Crystal  Symmetry  Case  Method  Remark  Result
Si  Fd3̄m  ordered B-for-Si substitution (1 per 8 Si sites), cell formula Si₇B, SG P4̄3m, charge 0, shear plane (111), shear direction [112̄], other σij = 0  r2SCAN  -  deformation energy (21% strain in shear) 106.7 meV/atom; deformation energy (24.5% strain in shear) 143.4 meV/atom; deformation energy (28% strain in shear) 182.0 meV/atom; deformation energy (31.5% strain in shear) 221.3 meV/atom; deformation energy (35% strain in shear) 263.7 meV/atom; deformation energy (36.8% strain in shear) 284.9 meV/atom
AlN  P6₃mc  ordered B-for-Al substitution (1 per 8 Al sites), wurtzite, charge-neutral Al₇BN₈ supercell, space group P3m1, (101̄0)[1̄21̄0] shear, other stress components relaxed  r2SCAN  -  deformation energy (1.4% strain in shear) 0.9 meV/atom; deformation energy (3.5% strain in shear) 5.3 meV/atom; deformation energy (7% strain in shear) 20.8 meV/atom; deformation energy (8.8% strain in shear) 32.2 meV/atom; deformation energy (10.5% strain in shear) 45.6 meV/atom; deformation energy (12.1% strain in shear) 59.2 meV/atom
cubic TiN  Fm3̄m  under uniaxial compression along [100], all other stress components relaxed  r2SCAN  past the first instability in r2SCAN  E_strain at 26% compressive strain 3382.0 meV/atom; E_strain at 28% compressive strain 4158.1 meV/atom; E_strain at 30% compressive strain 5004.7 meV/atom